Within DFT (PBEsol), cubic CdTe (cadmium telluride) (#216) ((111)[-1-12] shear loading, all other σij = 0) is found to have a τ_true(γ = 1.4%) of 0.15 GPa, a τ_true(γ = 3.5%) of 0.39 GPa, a τ_true(γ = 7%) of 0.82 GPa, a τ_true(γ = 10.5%) of 1.28 GPa, a τ_true(γ = 14%) of 1.77 GPa and a τ_true(γ = 17.5%) of 2.27 GPa.